Cd3SeTe2 (P3m1), -3.6% uniaxial strain along [0001] by LDA → volume per atom 30.7 Å^3/atom